CsRu₂As₂ [#139] by r²SCAN -> ρ_a(300 K) 23 μΩ cm, resistivity parallel to c at 300 K 210 μΩ cm